Simulation summary

Task: estimate the BEEF-vdW result for LaAu₂Pt₃ in Cmmm, No. 65.
Answer: near-Fermi-level density of states (DOS, window half-width ≈ 0.2 eV) 0.509 states/eV per atom

Task: estimate the PBEsol result for ScPt₂Si₂ in I4/mmm, No. 139 (on the lattice of ScNi2Si2).
Answer: near-Fermi-level density of states (DOS, window half-width ≈ 0.2 eV) 0.385 states/eV per atom

Q: What does r²SCAN give for Ti2PtN in R-3m (on the lattice of Ti2RhN) (remark: without LO-TO splitting)?
A: The ω_max(Γ) is 624 cm⁻¹.

Task: estimate the r²SCAN result for In₆P₄SbAs in Cm, No. 8 (+3% biaxial strain in the (010) plane, other dimensions held).
Answer: lowest optical phonon frequency at Γ (imaginary shown as negative) 40.16 cm⁻¹

Q: What does r²SCAN give for Sn₃Ge₂Si₃ in P3m1, No. 156 (at 0.5 GPa) (remark: without LO-TO splitting)?
A: The ω_max(Γ) is 374 cm⁻¹.

Q: What does Stillinger-Weber (force field) give for Hg₃STe₂ in Cmc2₁, No. 36?
A: The volume is 30.5 Å^3/atom.

Q: What does WC give for Hf₂NiAu in P4mm, No. 99 (on the lattice of Ti2NiAu)?
A: The calculated band gap is 0.00 eV.

Q: What does optB88-vdW give for Sn₄SSeTe₂ in R3m, No. 160 (+2.4% biaxial strain in the (11-20) plane) (remark: doubtful: the cells may differ in a second way, such as a distortion that only some of them made, so their differences needn't come from the stated change)?
A: The calculated band gap is 0.28 eV.

Q: What does PBEsol give for ZnSn in C2/m, No. 12?
A: The near-Fermi-level density of states (DOS, window half-width ≈ 0.2 eV) is 0.388 states/eV per atom.

Task: estimate the r²SCAN result for TaVMoIr in F-43m.
Answer: volume 15.1 Å^3/atom

Q: What does PET-OMat-S+D3(BJ) (machine-learned potential) give for AgPbP in R3m?
A: The volume is 29.0 Å^3/atom.

Q: What does r²SCAN give for Hf₂ZrGa₃Al₆ in Fmmm, No. 69 (at 2 GPa)?
A: The longest Al bond length in the first coordination shell is 2.970 Å and the ΔV/V is -1.685 %.